Computed values

C3 Nb1 Ta1 Ti1 [P3m1], neutral N interstitial (N_i), 24-atom host supercell, chemical potentials taken from the elemental phases by PET-OMAD-S (machine-learned potential) -> formation enthalpy 3.72 eV
hexagonal InGaO3 [P63/mmc], neutral In vacancy, 30-atom cell, from the pure elements by PBE+D3(BJ) (remark: doubtful: it includes the strain energy of another functional's geometry) -> formation enthalpy 9.34 eV
GeSi7 [R3], neutral Ge vacancy, 32-atom cell, Si-rich by vdW-DF-C09 (remark: doubtful: it includes the strain energy of another functional's geometry) -> formation enthalpy 2.37 eV
tetragonal ReSTe [I-4m2, tetragonal], neutral antisite Re on the S sublattice, 24-atom cell, chemical potentials of the pure elements by DFT-PBEsol -> formation enthalpy 5.32 eV
InGa3N4 [P3m1], neutral In vacancy, 32-atom cell, from the pure elements by RPBE+D3 (remark: doubtful: it includes the strain energy of another functional's geometry) -> formation enthalpy 5.33 eV
ordered Ga0.5Al0.5P0.375As0.625 [Pm], neutral missing Al atom (v_Al) (site 4 of 4), 32-atom host supercell, chemical potentials taken from the elemental phases by DFT-r2SCAN (remark: doubtful: it includes the strain energy of another functional's geometry) -> formation enthalpy 4.90 eV
ordered TiSi0.875Ge0.125 [P2/m], neutral Ge on the Si site (Ge_Si) (site 2 of 5), 32-atom host supercell, chemical potentials taken from the elemental phases by DFT-PBE -> formation enthalpy 0.20 eV
Al1 N3 Sc2 [I4/mmm], neutral Al on the Sc site (Al_Sc), 30-atom host supercell, chemical potentials taken from the elemental phases by SevenNet-0 (machine-learned potential) -> formation enthalpy 1.61 eV
As2 In7 P5 [Cm], neutral As on the In site (As_In) (site 4 of 4), 28-atom host supercell, chemical potentials taken from the elemental phases by RPBE (remark: doubtful: it includes the strain energy of another functional's geometry) -> formation enthalpy 1.78 eV
hafnium mononitride (HfN) [I4/mmm], neutral missing N atom (v_N), in-plane strain: +0.75% biaxial, plane: (001), cell size: 32 atoms, μ_N at the N-rich limit by MACE-MPA-0 (machine-learned potential) -> formation enthalpy 3.15 eV
Hf1 S4 Sn1 [P-3m1], neutral S on the Sn site (S_Sn), 24-atom host supercell, chemical potentials taken from the elemental phases by SevenNet-l3i5+D3(BJ) (machine-learned potential) -> formation enthalpy 3.49 eV
CrB-type zirconium monosilicide, neutral H interstitial (H_i), 24-atom cell, Si-rich growth conditions by revPBE (remark: doubtful: it includes the strain energy of another functional's geometry) -> formation enthalpy 0.24 eV
Ba1 Pb1 S1 Se1 [R3m], neutral Pb self-interstitial (Pb_i), 28-atom host supercell, chemical potentials taken from the elemental phases by LAK (remark: doubtful: it includes the strain energy of another functional's geometry) -> formation enthalpy 2.97 eV
As2 Ga3 P1 [I-4m2], neutral As on the P site (As_P), 30-atom host supercell, chemical potentials taken from the elemental phases by DFT-PBEsol (remark: doubtful: it includes the strain energy of another functional's geometry) -> formation enthalpy 0.13 eV
B4 Cd1 Sn1 [Pmmm], neutral N interstitial (N_i), 24-atom host supercell, chemical potentials taken from the elemental phases by DFT-r2SCAN -> formation enthalpy 5.59 eV
Al5 As6 Ga1 [Pmm2], neutral As on the Al site (As_Al) (site 3 of 3), 24-atom host supercell, chemical potentials taken from the elemental phases by SevenNet-l3i5 (machine-learned potential) -> formation enthalpy 1.58 eV
zinc orthotellurate (Zn3TeO6) [R3], neutral missing Te atom (v_Te), 40-atom host supercell, chemical potentials taken from the elemental phases by r²SCAN+D3(BJ)-ATM -> formation enthalpy 12.26 eV
Au1 In1 O2 [R-3m], neutral Au self-interstitial (Au_i), 28-atom host supercell, chemical potentials taken from the elemental phases by DFT-r2SCAN -> formation enthalpy 2.82 eV
ordered Ni2Ge0.25Si0.75 [Pm], neutral missing Ni atom (v_Ni) (site 6 of 8), 24-atom host supercell, chemical potentials taken from the elemental phases by DFT-r2SCAN (remark: doubtful: it includes the strain energy of another functional's geometry) -> formation enthalpy 0.80 eV
ordered Sc0.5In0.5N [P3m1], neutral missing N atom (v_N) (site 4 of 6), 36-atom host supercell, chemical potentials taken from the elemental phases by PET-OMat-S (machine-learned potential) -> formation enthalpy 3.74 eV
ordered YSc1.5Al0.5N3 [C2/m], neutral missing Sc atom (v_Sc) (site 2 of 2), 36-atom host supercell, chemical potentials taken from the elemental phases by DFT-r2SCAN (remark: doubtful: it includes the strain energy of another functional's geometry) -> formation enthalpy 9.83 eV
RbLaS2 [R-3m], neutral Rb vacancy, 28-atom cell, from the pure elements by DFT-r2SCAN (remark: doubtful: it includes the strain energy of another functional's geometry) -> formation enthalpy 4.07 eV
As1 Cd2 P1 Se6, neutral Se on the Cd site (Se_Cd) (site 2 of 2) in a sheet, 30-atom host supercell, chemical potentials taken from the elemental phases by DFT (LDA) -> formation enthalpy 2.64 eV
SrAu5 [P6/mmm], neutral Au vacancy (8-fold site), 54-atom cell, Au-rich by DFT-PBE -> formation enthalpy 0.71 eV
Nb1 Se8 W3 [P-6m2], neutral W on the Se site (W_Se) (site 2 of 4), 36-atom host supercell, chemical potentials taken from the elemental phases by r²SCAN+rVV10 -> formation enthalpy 5.89 eV
Cd6 Se5 Te1 [P1], neutral missing Cd atom (v_Cd) (site 6 of 6), 24-atom host supercell, chemical potentials taken from the elemental phases by DFT-r2SCAN -> formation enthalpy 3.52 eV
ZrMoS4 [P-6m2], neutral S-on-Mo antisite, 24-atom cell, from the pure elements by PET-OMAD-S (machine-learned potential) (remark: doubtful: it includes the strain energy of another functional's geometry) -> formation enthalpy 4.75 eV
RhCo [R-3m], neutral Co vacancy, 32-atom cell, Rh-rich by DFT-PBE -> formation enthalpy 1.81 eV
Sc3AlN4 [I4/mmm], neutral N interstitial, 32-atom cell, from the pure elements by DFT-PBE -> formation enthalpy 2.82 eV
ordered GaP0.25As0.25Sb0.5 [P3m1], neutral As on the Sb site (As_Sb) (site 2 of 2), 32-atom host supercell, chemical potentials taken from the elemental phases by MACE-MPA-0 (machine-learned potential) -> formation enthalpy -0.43 eV
ordered Zr0.5Ti0.5Si [Pmc2_1], neutral Ti on the Zr site (Ti_Zr), 32-atom host supercell, chemical potentials taken from the elemental phases by DFT-PBEsol -> formation enthalpy 0.33 eV
ZnAl [R-3m], neutral Al vacancy, 50-atom cell, Zn-rich by DFT (LDA) -> formation enthalpy 0.77 eV